First-principles data

| Formula | Space group | Case | Functional | Remark | Result | lab value |
|---|---|---|---|---|---|---|
| trigonal InBP₂(112̄0) surface | No. 156 | 7.2 Å thick | r2SCAN meta-GGA | - | surface energy γ 0.11 J/m2 | - |
| trigonal MgCdZnTe₃(112̄0) surface | No. 156 | 6.8 Å thick | PBEsol+D3 | - | theoretical minimum vertical band gap 1.825 eV | - |
| monoclinic YSc₃AlGaN₆ | No. 5 | - | r2SCAN meta-GGA | - | formation energy -1.56 eV/atom | - |
| rhombohedral Ti₃NbCN₃(112̄0) surface | No. 160 | 4.5 Å thick | GGA-PBEsol | - | DOS within ~0.2 eV of EF 0.501 states/eV per atom | - |
| trigonal Cd₂Hg₃Zn₃S₈ | No. 156 | - | PBE+D4 | doubtful: it includes the strain energy of another functional's geometry | formation energy -0.59 eV/atom | - |
| monoclinic InAlGa₂P₄(010) surface | No. 8 | 9.9 Å thick | GGA-PBE | - | surface energy γ 0.61 J/m2 | - |
| rhombohedral FeIrCo₁₂ | No. 148 | - | revTPSS | - | magnetic moment 1.67 Bohr magnetons per atom | - |
| GaAlN2 | P3m1 | - | GGA-PBEsol | - | atomic volume 10.9 Å^3/atom | - |
| monoclinic MoP₂(100) surface | No. 12 | 11.1 Å thick | GGA-PBE | - | average nearest-neighbor distance ⟨dNN⟩ 2.414 angstrom; film thickness t from the outermost nuclear positions 9.383 angstrom; shortest interatomic distance 2.253 angstrom | - |
| triclinic TaNbBr₅Cl₃ | No. 1 | - | r²SCAN+SOC | - | conduction-band effective mass 2.07 m_0 | - |
| face-centered cubic Pt(111) surface | - | 11.5 Å thick | GGA-PBE | - | surface energy γ 1.57 J/m2 | Pt (Fm-3m): mean surface energy = 2.28 J/m² (at the melting point) |
| tetragonal Pt₅Rh₃ | No. 139 | V_{Rh}[0] (next to 10 Pt and 2 Rh), biaxial ε∥ = -0.5% on (001), 32 atoms/cell | r2SCAN meta-GGA | - | DOS within ~0.4 eV of EF 1.505 states/eV per atom | - |
| monoclinic Sc₅InN₆(100) surface | No. 12 | 9.6 Å thick | r2SCAN meta-GGA | - | average nearest-neighbor distance ⟨dNN⟩ 2.124 angstrom; film thickness t from the outermost nuclear positions 7.933 angstrom; shortest interatomic distance 2.098 angstrom | - |
| B3PN2 | Cmc21 | - | MACE-MPA-0 (machine-learned potential) | - | polycrystalline P-wave velocity 10.50 km s⁻¹; speed of sound (shear waves, polycrystal) 5.887 km s⁻¹; Debye temperature from elastic constants 969.0 K | - |
| tetragonal V₂FePd | No. 123 | - | TPSS | - | DOS within ~0.4 eV of EF 1.132 states/eV per atom | - |
| TiPdSi2 | Pmc21 | - | PET-OMAD-S (machine-learned potential) | - | minimum optical phonon frequency ω_min at the Γ point (imaginary modes negative) 92.13 1/cm | - |